Computed values

[rSCAN] MgLiBi (F-43m), (110) surface, 4.6 Å film (remark: doubtful: the cells may differ in a second way, such as a distortion that only some of them made, so their differences needn't come from the stated change): calculated band gap = 1.39 eV; vs experiment: bulk MgLiBi (antifluorite type, F-43m): band gap 0.4 eV